Calculated properties

| Crystal | System | Method | Remark | Result |
|---|---|---|---|---|
| HfO2 in the polar orthorhombic Pca2_1 phase | ε_biax = +3%, (111) film, monodomain, axes: 1 long, 3 along P (P = 0 in fluorite) | r2SCAN+rVV10 | not checked against measurements | piezoelectric modulus e33 -1.79 C m⁻²; piezoelectric modulus e31 -3.56 C m⁻²; piezoelectric modulus e32 -2.05 C m⁻²; piezoelectric modulus e15 -0.62 C m⁻²; piezoelectric modulus e24 0.63 C m⁻² |
| wurtzite-type ZnO with calcium substituted on 8.33% of the cation sites | (0001) growth plane, +3% biaxial strain, one quasi-random Zn44Ca4O48 simulation cell, free of domain walls | DFT-r2SCAN | not checked against measurements | piezoelectric modulus e33 1.93 C m⁻²; piezoelectric modulus e31 -0.38 C m⁻²; piezoelectric modulus e15 -0.34 C m⁻²; substrate-clamped piezoelectric coefficient (e31,f) -1.74 C m⁻² |
| polar o-Hf0.5Zr0.5O2 with 6.25% of the cations replaced by Ge | σ = 0, Hf15Zr15Ge2O64 SQS (one configuration), monodomain, direction 1 = longest axis, direction 3 = +P defined from the fluorite structure | DFT-PBEsol | not checked against measurements | piezoelectric modulus e33 -1.65 C m⁻²; piezoelectric modulus e31 -2.32 C m⁻²; piezoelectric modulus e32 -1.78 C m⁻²; piezoelectric modulus e15 -0.43 C m⁻²; piezoelectric modulus e24 0.87 C m⁻² |
| polar orthorhombic (Pca21) HfO2 with Al on 6.25% of the cation sites and compensating vacancies on 1.56% of the O sites | stress-free, one quasi-random Hf30Al2O63 cell, single domain, axis 1 the long one and 3 along the polarization as counted from fluorite | DFT-r2SCAN | not checked against measurements | piezoelectric modulus e33 -1.22 C m⁻²; piezoelectric modulus e31 -2.00 C m⁻²; piezoelectric modulus e32 -1.49 C m⁻²; piezoelectric modulus e15 -0.36 C m⁻²; piezoelectric modulus e24 0.85 C m⁻² |
| ZrO2:(Sc,F) in the polar Pca2₁ phase, 12.5% cation-site Sc and 6.25% anion-site F | σ = 0, Zr28Sc4O60F4 SQS (one configuration), monodomain, direction 1 = longest axis, direction 3 = +P defined from the fluorite structure | r2SCAN+rVV10 | not checked against measurements | piezoelectric modulus e33 -1.33 C m⁻²; piezoelectric modulus e31 -1.45 C m⁻²; piezoelectric modulus e32 -1.68 C m⁻²; piezoelectric modulus e15 -0.28 C m⁻²; piezoelectric modulus e24 0.59 C m⁻² |
| Hf0.5Zr0.5O2 in the polar orthorhombic Pca2_1 phase | σ = 0, Hf16Zr16O64 SQS (one configuration), monodomain, direction 1 = longest axis, direction 3 = +P defined from the fluorite structure | DFT-HSE06 | not checked against measurements | piezoelectric modulus e33 -1.35 C m⁻²; piezoelectric modulus e31 -1.92 C m⁻²; piezoelectric modulus e32 -1.59 C m⁻²; piezoelectric modulus e15 -0.31 C m⁻²; piezoelectric modulus e24 0.59 C m⁻² |
| polar orthorhombic (Pca21) HfO2 with Y on 6.25% of the cation sites and Nb on 6.25% of the cation sites | stress-free, one quasi-random Hf28Y2Nb2O64 cell, single domain, axis 1 the long one and 3 along the polarization as counted from fluorite | DFT (LDA) | not checked against measurements | piezoelectric modulus e33 -1.51 C m⁻²; piezoelectric modulus e31 -1.34 C m⁻²; piezoelectric modulus e32 -1.39 C m⁻²; piezoelectric modulus e15 -0.16 C m⁻²; piezoelectric modulus e24 0.76 C m⁻² |
| wurtzite GaN co-doped with Mg (8.33% of cation sites) and Zr (8.33% of cation sites) | fully relaxed, single Ga40Mg4Zr4N48 SQS, single domain | DFT-HSE06 | not checked against measurements | piezoelectric modulus e33 1.23 C m⁻²; piezoelectric modulus e31 -0.47 C m⁻²; piezoelectric modulus e15 -0.29 C m⁻²; substrate-clamped piezoelectric coefficient (e31,f) -0.88 C m⁻² |
| wurtzite GaN with Sc on 41.7% of the cation sites | (0001) film at 0% biaxial strain, one quasi-random Ga28Sc20N48 cell, single domain | DFT-PBEsol | not checked against measurements | piezoelectric modulus e33 1.96 C m⁻²; piezoelectric modulus e31 -0.56 C m⁻²; piezoelectric modulus e15 -0.24 C m⁻²; substrate-clamped piezoelectric coefficient (e31,f) -1.84 C m⁻² |
| wurtzite AlN co-doped with Mg (8.33% of cation sites) and V (4.17% of cation sites) | fully relaxed, single Al42Mg4V2N48 SQS, single domain | r2SCAN+rVV10 | not checked against measurements | piezoelectric modulus e33 1.56 C m⁻²; piezoelectric modulus e31 -0.57 C m⁻²; piezoelectric modulus e15 -0.28 C m⁻²; substrate-clamped piezoelectric coefficient (e31,f) -1.09 C m⁻² |
| polar o-HfO2 with 12.5% of the cations replaced by Ti | (111) layer strained biaxially by +2%, random alloy modelled by a single Hf28Ti4O64 SQS, no domain walls, long axis as 1 and polarization direction as 3, fluorite taken as the nonpolar reference | DFT (LDA) | not checked against measurements | piezoelectric modulus e33 -2.71 C m⁻²; piezoelectric modulus e31 -4.68 C m⁻²; piezoelectric modulus e32 -2.96 C m⁻²; piezoelectric modulus e15 -0.73 C m⁻²; piezoelectric modulus e24 0.51 C m⁻² |
| wurtzite Al0.75Sc0.25N with Mg on 8.33% of the cation sites and Zr on 8.33% of the cation sites | stress-free, one quasi-random Al28Sc12Zr4Mg4N48 cell, single domain | DFT-HSE06 | not checked against measurements | piezoelectric modulus e33 2.78 C m⁻²; piezoelectric modulus e31 -0.74 C m⁻²; piezoelectric modulus e15 -0.25 C m⁻²; substrate-clamped piezoelectric coefficient (e31,f) -2.70 C m⁻² |
| wurtzite-type AlN with scandium substituted on 4.17% of the cation sites | fully relaxed, single Al46Sc2N48 SQS, single domain | DFT-r2SCAN | - | piezoelectric modulus e33 1.55 C m⁻²; piezoelectric modulus e31 -0.60 C m⁻²; piezoelectric modulus e15 -0.30 C m⁻²; substrate-clamped piezoelectric coefficient (e31,f) -1.08 C m⁻² |
| wurtzite-type AlN with lanthanum substituted on 16.7% of the cation sites | (0001) growth plane, -2% biaxial strain, one quasi-random Al40La8N48 simulation cell, free of domain walls | r2SCAN+rVV10 | not checked against measurements | piezoelectric modulus e33 0.88 C m⁻²; piezoelectric modulus e31 -0.70 C m⁻²; piezoelectric modulus e15 -0.71 C m⁻²; substrate-clamped piezoelectric coefficient (e31,f) -0.99 C m⁻² |
| wurtzite-type BeO with magnesium substituted on 50% of the cation sites | fully relaxed, single Be24Mg24O48 SQS, single domain | DFT (LDA) | not checked against measurements | piezoelectric modulus e33 2.32 C m⁻²; piezoelectric modulus e31 -0.66 C m⁻²; piezoelectric modulus e15 -0.26 C m⁻²; substrate-clamped piezoelectric coefficient (e31,f) -2.14 C m⁻² |
| polar orthorhombic (Pca21) HfO2 with Te on 12.5% of the cation sites | stress-free, one quasi-random Hf28Te4O64 cell, single domain, axis 1 the long one and 3 along the polarization as counted from fluorite | DFT-r2SCAN | not checked against measurements; functionals disagree widely | piezoelectric modulus e33 -0.65 C m⁻² |
| barium-doped ZrO2 in the polar Pca2_1 phase, Ba on 9.38% of cation sites with compensating V_O on 4.69% of O sites | σ = 0, Zr29Ba3O61 SQS (one configuration), monodomain, direction 1 = longest axis, direction 3 = +P defined from the fluorite structure | DFT-r2SCAN | not checked against measurements; the polar phase is strongly distorted | piezoelectric modulus e33 -1.04 C m⁻²; piezoelectric modulus e31 -0.28 C m⁻²; piezoelectric modulus e32 -1.17 C m⁻²; piezoelectric modulus e15 0.19 C m⁻²; piezoelectric modulus e24 0.44 C m⁻² |
| wurtzite-type Al0.75Sc0.25N with lanthanum substituted on 8.33% of the cation sites | (0001) growth plane, -1% biaxial strain, one quasi-random Al32Sc12La4N48 simulation cell, free of domain walls | DFT-r2SCAN | not checked against measurements | piezoelectric modulus e33 2.01 C m⁻²; piezoelectric modulus e31 -0.66 C m⁻²; piezoelectric modulus e15 -0.49 C m⁻²; substrate-clamped piezoelectric coefficient (e31,f) -1.61 C m⁻² |
| wurtzite ZnO with Mg on 50% of the cation sites | (0001) film at +1% biaxial strain, one quasi-random Zn24Mg24O48 cell, single domain | DFT (LDA) | not checked against measurements | piezoelectric modulus e33 1.79 C m⁻²; piezoelectric modulus e31 -0.65 C m⁻²; piezoelectric modulus e15 -0.43 C m⁻²; substrate-clamped piezoelectric coefficient (e31,f) -1.88 C m⁻² |
| polar o-Hf0.25Zr0.75O2 with 6.25% of the cations replaced by Ce | σ = 0, Zr23Hf7Ce2O64 SQS (one configuration), monodomain, direction 1 = longest axis, direction 3 = +P defined from the fluorite structure | DFT-PBEsol | not checked against measurements | piezoelectric modulus e33 -1.59 C m⁻²; piezoelectric modulus e31 -1.50 C m⁻²; piezoelectric modulus e32 -1.70 C m⁻²; piezoelectric modulus e15 -0.21 C m⁻²; piezoelectric modulus e24 0.74 C m⁻² |
| calcium-doped HfO2 in the polar Pca2_1 phase, Ca on 6.25% of cation sites with compensating V_O on 3.12% of O sites | σ = 0, Hf30Ca2O62 SQS (one configuration), monodomain, direction 1 = longest axis, direction 3 = +P defined from the fluorite structure | DFT-r2SCAN | not checked against measurements | piezoelectric modulus e33 -1.06 C m⁻²; piezoelectric modulus e31 -1.38 C m⁻²; piezoelectric modulus e32 -1.41 C m⁻²; piezoelectric modulus e15 -0.25 C m⁻²; piezoelectric modulus e24 0.51 C m⁻² |
| vacancy-compensated Al-doped Pca2₁ ZrO2 (Al on 6.25% of cation sites, vacancies on 1.56% of O sites) with the dopants filling adjacent cation planes normal to b in turn | at zero stress, Zr30Al2O63 supercell without domain walls, tensor axes: 1 long axis, 3 along P (P = 0 in fluorite) | DFT-PBEsol | not checked against measurements | piezoelectric modulus e33 -1.76 C m⁻²; piezoelectric modulus e31 -1.72 C m⁻²; piezoelectric modulus e32 -1.81 C m⁻²; piezoelectric modulus e15 -0.22 C m⁻²; piezoelectric modulus e24 0.90 C m⁻² |
| ferroelectric orthorhombic (Pca2_1) Hf0.5Zr0.5O2 with 3.12% uncompensated oxygen vacancies (per O site) | (111) layer strained biaxially by -2%, random alloy modelled by a single Hf16Zr16O62 SQS, no domain walls, long axis as 1 and polarization direction as 3, fluorite taken as the nonpolar reference | DFT (LDA) | not checked against measurements | piezoelectric modulus e33 -2.59 C m⁻²; piezoelectric modulus e31 -0.98 C m⁻²; piezoelectric modulus e32 -1.63 C m⁻²; piezoelectric modulus e15 -0.13 C m⁻²; piezoelectric modulus e24 0.75 C m⁻² |
| wurtzite-type Al0.75Sc0.25N with gallium substituted on 8.33% of the cation sites | (0001) growth plane, -1% biaxial strain, one quasi-random Al32Sc12Ga4N48 simulation cell, free of domain walls | DFT-r2SCAN | not checked against measurements | piezoelectric modulus e33 1.76 C m⁻²; piezoelectric modulus e31 -0.70 C m⁻²; piezoelectric modulus e15 -0.33 C m⁻²; substrate-clamped piezoelectric coefficient (e31,f) -1.50 C m⁻² |
| wurtzite-type AlN with yttrium substituted on 8.33% of the cation sites | (0001) growth plane, +3% biaxial strain, one quasi-random Al44Y4N48 simulation cell, free of domain walls | DFT (LDA) | not checked against measurements | piezoelectric modulus e33 2.56 C m⁻²; piezoelectric modulus e31 -0.57 C m⁻²; piezoelectric modulus e15 -0.17 C m⁻²; substrate-clamped piezoelectric coefficient (e31,f) -1.80 C m⁻² |
| wurtzite ZnO with Mg on 25% of the cation sites, with the dopants confined to every second basal plane | stress-free, Zn36Mg12O48 cell, single domain | r2SCAN+rVV10 | not checked against measurements | piezoelectric modulus e33 1.41 C m⁻²; piezoelectric modulus e31 -0.65 C m⁻²; piezoelectric modulus e15 -0.50 C m⁻²; substrate-clamped piezoelectric coefficient (e31,f) -1.42 C m⁻² |
| wurtzite AlN with Mg on 16.7% of the cation sites and Hf on 16.7% of the cation sites | (0001) film at +2% biaxial strain, one quasi-random Al32Mg8Hf8N48 cell, single domain | DFT-r2SCAN | not checked against measurements | piezoelectric modulus e33 2.99 C m⁻²; piezoelectric modulus e31 -0.59 C m⁻²; piezoelectric modulus e15 -0.13 C m⁻²; substrate-clamped piezoelectric coefficient (e31,f) -2.54 C m⁻² |
| wurtzite Al0.67Sc0.33N with Mg on 2.08% of the cation sites and Hf on 2.08% of the cation sites | stress-free, one quasi-random Al30Sc16HfMgN48 cell, single domain | r2SCAN+rVV10 | not checked against measurements | piezoelectric modulus e33 2.62 C m⁻²; piezoelectric modulus e31 -0.74 C m⁻²; piezoelectric modulus e15 -0.23 C m⁻²; substrate-clamped piezoelectric coefficient (e31,f) -2.51 C m⁻² |
| polar orthorhombic (Pca21) HfO2 with Mn on 3.12% of the cation sites and compensating vacancies on 1.56% of the O sites | stress-free, one quasi-random Hf31MnO63 cell, single domain, axis 1 the long one and 3 along the polarization as counted from fluorite | DFT-HSE06 | not checked against measurements | piezoelectric modulus e33 -1.16 C m⁻²; piezoelectric modulus e31 -1.71 C m⁻²; piezoelectric modulus e32 -1.37 C m⁻²; piezoelectric modulus e15 -0.28 C m⁻²; piezoelectric modulus e24 0.51 C m⁻² |
| wurtzite-type AlN with scandium substituted on 8.33% of the cation sites | (0001) growth plane, -1% biaxial strain, one quasi-random Al44Sc4N48 simulation cell, free of domain walls | DFT-PBEsol | not checked against measurements | piezoelectric modulus e33 1.59 C m⁻²; piezoelectric modulus e31 -0.72 C m⁻²; piezoelectric modulus e15 -0.39 C m⁻²; substrate-clamped piezoelectric coefficient (e31,f) -1.29 C m⁻² |
| magnesium-doped HfO2 in the polar Pca2_1 phase, Mg on 6.25% of cation sites with compensating V_O on 3.12% of O sites | σ = 0, Hf30Mg2O62 SQS (one configuration), monodomain, direction 1 = longest axis, direction 3 = +P defined from the fluorite structure | r2SCAN+rVV10 | not checked against measurements | piezoelectric modulus e33 -0.85 C m⁻²; piezoelectric modulus e31 -0.87 C m⁻²; piezoelectric modulus e32 -1.08 C m⁻²; piezoelectric modulus e15 -0.03 C m⁻²; piezoelectric modulus e24 0.63 C m⁻² |
| Y,Ge-codoped polar orthorhombic (Pca2_1) ZrO2 with Y on 6.25% and Ge on 3.12% of the cation sites and compensating vacancies on 1.56% of the O sites | σ = 0, Zr29Y2GeO63 SQS (one configuration), monodomain, direction 1 = longest axis, direction 3 = +P defined from the fluorite structure | DFT-HSE06 | not checked against measurements; functionals disagree widely | piezoelectric modulus e33 -0.74 C m⁻² |